Simulation summary

Task: estimate the r2SCAN on HSE06 geometries result for B on N's site next to N on B's site in h-BN (space group P63/mmc) (at the measured lattice, charge -1, spin 1/2, about C1 symmetry, nucleus: B with 3 N at 1.44 to 1.48 Å, 4.03 Å from the atom with the most spin) (remark: this charge is never the stable one).
Answer: ¹¹B nuclear quadrupole coupling eQV_zz/h 3.26 MHz and atomic spin population (Voronoi partitioning) 0.053 electrons